Simulation summary

| Formula | Space group | Case | Theory | Remark | Result | experiment |
|---|---|---|---|---|---|---|
| alpha-quartz GeO2 | P3121 | (0001) surface, 5.7 Å film | PBE | doubtful: it includes the strain energy of another functional's geometry | surface energy 1.64 J/m² | - |
| orthorhombic K2NaAlAs2 | Ibam | - | HSE06@PBE | - | calculated smallest direct gap 1.886 eV | - |
| orthorhombic TaWGe4 | Cmmm | (100) slab, d_slab = 9.4 Å | PBEsol | - | mean distance to the nearest neighbour 2.624 Å; distance between the film's outermost nuclei 7.373 Å; shortest distance between two atoms 2.544 Å | - |
| monoclinic SrMgO4 | P21/c | - | r2SCAN | - | mean electron effective mass 1.17 electron masses | - |
| tetragonal ordered Hf0.5Zr0.5O2 | I41/a | (110) slab, d_slab = 3.6 Å | HSE06@PBE | - | calculated band gap 5.53 eV | - |
| tetragonal HfZrTiGeO8 | I-4 | - | PBE | - | formation energy -2.88 eV per atom | - |
| B1 zirconium mononitride | - | (001) slab, d_slab = 9.2 Å | PBEsol | - | density of states within about 0.2 eV of the Fermi level 0.435 states/eV per atom | - |
| trigonal CoCuGa3 | P3m1 | - | LDA | - | density of states within about 0.4 eV of the Fermi level 0.342 states/eV per atom | - |
| MoSSe | P-6m2 | Sb substituting for Se (site 2 of 2), 1 in 12 | PET-MAD-S 1.6+D3(BJ) (machine-learned potential) | - | substitution energy 1.49 eV | - |
| tetragonal PdPb2 | I4/mcm | (101) slab, d_slab = 9.1 Å | LDA | doubtful: it includes the strain energy of another functional's geometry | surface energy 0.74 J/m² | - |
| As4SO2Se3 | - | sheet | LDA | doubtful: it includes the strain energy of another functional's geometry | formation energy -0.30 eV per atom | - |
| monoclinic ordered Si0.5Ge0.5 | C2/m | neutral Si on the Ge site, biaxial ε_∥ = -1% in (11-20) ({110} in cubic indices), 36 atoms/cell, Si-rich chemical potentials | PBE | doubtful: it includes the strain energy of another functional's geometry | formation energy -0.01 eV | - |
| hexagonal titania (TiO2) | P6222 | - | HSE06 | - | calculated band gap 4.88 eV | TiO2 (phase not stated): band gap = 3.2 eV (bulk) |
| orthorhombic TaMo | Cmmm | (100) slab, d_slab = 9.7 Å | PET-OMat-S (machine-learned potential) | - | surface energy 3.04 J/m² | - |
| CoFe | P21/m | (010) surface, 16.0 Å film | EAM (force field) | - | surface energy 1.78 J/m² | - |
| rhombohedral zinc silicon nitride (ZnSiN2) | R3m | (11-20) slab, d_slab = 9.3 Å | PBE0@PBE | - | calculated band gap 3.19 eV | - |